Simulation summary

We ran DFT (PBEsol) on lithium metavanadate (LiVO₃) [No. 8] and found that its formation energy from the elements is -2.37 eV per atom.
When Pt₂CuAu [No. 139] is calculated with HSE06 hybrid DFT (remark: doubtful: it includes the strain energy of another functional's geometry), the formation energy from the elements is -0.05 eV per atom.
We ran AM05 on Tl₄H₂SeSBr₂ [No. 6] (remark: doubtful: it includes the strain energy of another functional's geometry) and found that its formation energy from the elements is -0.43 eV per atom.
When InB₃N₂As₂ [No. 156] is calculated with PET-MAD-S 1.6 (machine-learned potential), the formation energy from the elements is 0.10 eV per atom.
We ran HSE06 hybrid DFT on InGa₂AlN₂As₂ [No. 8] and found that its formation energy from the elements is -0.31 eV per atom.
We ran HSE06 hybrid DFT on ZnIn₃AsTe₄ [No. 1] and found that its formation energy from the elements is -0.47 eV per atom.
When Ba₃SrAg₄Se₆ [No. 8] is calculated with AM05 (remark: doubtful: it includes the strain energy of another functional's geometry), the formation energy from the elements is -1.18 eV per atom.
When Sr₂Mg₂SiGe [No. 99] is calculated with WC (remark: doubtful: it includes the strain energy of another functional's geometry), the formation energy from the elements is -0.50 eV per atom.
We ran DFT (PBEsol) on Mg₃Hf₂ZrPd₆ [No. 71] and found that its formation energy from the elements is -0.70 eV per atom.
We ran BEEF-vdW on Mg₃Sc₆Hf₂Ti [No. 65] and found that its formation energy from the elements is -0.01 eV per atom.
We ran DFT (PBEsol) on mercury(II) hexafluorosilicate (HgSiF₆) [No. 148] and found that its formation energy from the elements is -2.52 eV per atom.
When K2LiTlI4 [P2/m] is calculated with r2SCAN meta-GGA, the formation energy from the elements is -1.46 eV per atom.